## cation-codoped polar orthorhombic Hf₀.₅Zr₀.₅O₂ containing La (6.25% of cation sites) and Ta (6.25% of cation sites), (001) film at +2% biaxial strain, one quasi-random Hf14Zr14La2Ta2O64 cell, uniform polarization reversal through the tetragonal structure
r²SCAN results
remark: not checked against measurements
energy of the reversed state relative to the start, with the dopants left in place: -7.8 meV per formula unit
spontaneous polarization (half the charge switched along c): 37.4 μC/cm²